Simulation summary

r2SCAN predicts that tetragonal SrCaO$_2$ [I4$_1$/amd] (+1.5% [110] uniaxial strain) has an E$_{strain}$ of 1.721 meV per atom and a uniaxial stress (+ tensile, − compressive) of 2.357 GPa.
MS-B86bl predicts that rhombohedral NaAu$_2$AlF$_6$ [R-3] has an electron band mass of 0.62 mₑ.
r2SCAN predicts that arsenopyrite-type RuSbS has a lowest zone-centre optic mode frequency (negative when imaginary) of 108.9 cm-1, a κ$_l$,avg (300 K) of 21.70 W/mK and a direction-averaged lattice contribution to the thermal conductivity at 300 K with every element isotopically pure of 22.43 W/mK.
r2SCAN gives TaRhPt [P63/mmc] a volumetric mass density of 16.85 g/cm^3, an average nearest-neighbour interatomic distance of 2.630 Å, a lattice parameter along the a axis of 4.462 Å, a lattice parameter c of 5.476 Å and an average nearest-neighbor distance at the 11-coordinate Pt site of 2.792 Å.